Calculated properties

crystal	symmetry	method	magnetic moment [μ_B/atom]
F4InMn	P-1	r2SCAN+U	0.00